Within r²SCAN, La6Cu5Sb8(121) (space group No. 82) is found to have a surface formation energy of 0.9 J/m2.
SbI(201) (space group No. 12) was studied in r²SCAN+rVV10, where its surface formation energy equals 0.1 J/m2.
Mg5TeSe3S(102) (space group No. 4) was studied in r²SCAN, where its surface formation energy equals 0.5 J/m2.
RaAcS2(105) (space group No. 141) was studied in r²SCAN, where its surface formation energy equals 0.7 J/m2.